Computed values

r2SCAN+D4 gives HAsTe3 (space group R-3, #148) a computed energy gap of 0.00 eV.

PBE+D3(BJ) gives Fe2SeTe (space group P4/nmm, #129) (+3% uniaxial strain along [110], other dimensions held) a total magnetic moment per atom of 0.93 μ_B/atom.

PBEsol predicts that LiNbCl6 (space group R-3, #148) has a computed minimum vertical band gap of 2.164 eV.

HSE06@PBE predicts that zinc-blende AlP (space group F-43m, #216) has a computed energy gap of 2.31 eV. Measurements on it find a band gap of 2.45 eV (zincblende, 298 K, indirect).

HSE06 gives Al2PSb (space group R3m, #160) (-1.5% biaxial strain in the (10-10) plane, other dimensions held) a computed minimum vertical band gap of 1.129 eV.

PBEsol0 gives wurtzite GaAs a computed energy gap of 1.97 eV. Experiment gives GaAs (phase not stated) a band gap of 1.43 eV (low-temperature grown).

PBEsol gives D022 VAl3 (space group I4/mmm) (+2.4% biaxial strain in the (001) plane) a density of states within about 0.2 eV of the Fermi energy of 0.267 states/eV per atom, a Fermi-surface average of vF of 1.905 10⁵ m/s, a strain energy per atom of 15.30 meV/atom and an average in-plane normal stress (+ tensile, − compressive) of 6.783 GPa.

PBE predicts that SrAl2PbO6 (space group P4/mmm, #123) (at 2 GPa) has a density of states within about 0.2 eV of the Fermi energy of 0.500 states/eV per atom.

LDA predicts that Tl2ClBr (space group P4/mmm) (remark: without LO-TO splitting) has an ω_max(Γ) of 92 cm⁻¹.

r2SCAN gives NbW3C2N2 (space group Pmm2, #25) (+2% biaxial strain in the (001) plane) a longest C bond length in the first coordination shell of 2.279 angstrom and a relative change in the (001) interplanar spacing of -1.009 %.

MACE-MPA-0 (machine-learned potential) gives HfZrCrN3 (space group I4mm, #107) a G_VRH of 101.2 GPa, a Hill Young's modulus EH of 266.2 GPa, a C11 of 386.6 GPa, a C12 of 177.1 GPa, a C13 of 148.3 GPa and a C33 of 448.3 GPa.

GW (G0W0@PBE) gives β-GaS (space group P63/mmc) (-1.5% biaxial strain in the (0001) plane) a computed energy gap of 2.47 eV. When unstrained GaS (P63/mmc) is measured, the band gap is 2.5 eV.